1. bare TiN(100), reaction [C4H6O2]H* + RuO4 → [C4H6O2]ORuO2(OH)* at a full inhibitor layer of butanoic acid (bound by nPrCOOH → C4H7O2* + ½ H2; 5.6 per nm²), 1.78 nm² cell, gas at 10 Pa: transition-state theory on rev-vdW-DF2//r²SCAN+rVV10 (remark: not checked against measurements; an unconfirmed saddle; each molecule is taken to wait as the bound ion; its electronic state is in doubt; the adsorbed precursor is ionized, so this holds only at about one per cell; with estimated vibrations) Arrhenius activation energy at 250 °C, relative to the adsorbed state 1.44 eV, log10(k/s⁻¹) from the adsorbed state at 250 °C -3.1, log10 of the one-way (forward) rate per site in s⁻¹ at 250 °C, with no reverse reaction -5.8